Calculated properties

1. B11 AgTi in P4/nmm, ε_[110] = +1.6%, uniaxial: MACE-MPA-0 (machine-learned potential) wavenumber of the lowest-lying optical phonon at the Brillouin zone centre (negative if imaginary) 82.29 cm-1
2. C16 NiZr2, ε_[110] = +1.5%, uniaxial: r²SCAN wavenumber of the lowest-lying optical phonon at the Brillouin zone centre (negative if imaginary) 121.7 cm-1
3. full-Heusler Fe2TiGe, lattice parameters set to TiFe2Si values: BEEF-vdW wavenumber of the lowest-lying optical phonon at the Brillouin zone centre (negative if imaginary) 262.1 cm-1
4. CuEuSF in P4/nmm: HSE wavenumber of the lowest-lying optical phonon at the Brillouin zone centre (negative if imaginary) 66.32 cm-1
5. PbSrS2O8 in P-3m1, lattice parameters set to SrCaS2O8 values: GGA-PBEsol wavenumber of the lowest-lying optical phonon at the Brillouin zone centre (negative if imaginary) -77.98 cm-1
6. TiBiS2 in P-6m2, on the lattice of TiBiSe2: PET-OMat-S (machine-learned potential) wavenumber of the lowest-lying optical phonon at the Brillouin zone centre (negative if imaginary) -34.42 cm-1
7. ordered In0.25Al0.75Sb in Pmm2: HSE wavenumber of the lowest-lying optical phonon at the Brillouin zone centre (negative if imaginary) 49.78 cm-1
8. Na2PbGeSe4 in Cm: GGA-PBEsol wavenumber of the lowest-lying optical phonon at the Brillouin zone centre (negative if imaginary) 35.48 cm-1